Simulation summary

Formula	Case	Method	Remark	Energy to add one O relative to O2 at 0 K, uncorrected [eV]
MFM capacitor at V = 0 (film: Pca21 Hf0.5Zr0.5O2 (001), both electrodes: TiN (111) with Ti termination)	8 cation planes thick, ordered alloy, rock-salt TiN strained to fit the film, abrupt single-domain model, polarization counted from cubic fluorite, polarized from bottom to top, with one added O atom between cation planes 6 and 7 from the bottom, one per 79 Å², neutral cell	PBEsol on r2SCAN+rVV10 geometries	not checked against measurements; the film became distorted at an interface	-4.35
ferroelectric o-phase (Pca21) Hf0.5Zr0.5O2 (001) layer between two grounded W (110) contacts	N = 8 cation planes, ordered alloy, bcc W strained to the film, abrupt monodomain model, polarization counted from cubic fluorite, pointing away from the bottom interface, one added O between cation planes 1 and 2 counted up from the bottom, one per 79 Å², neutral supercell	LDA on r2SCAN+rVV10 geometries	not checked against measurements	-1.35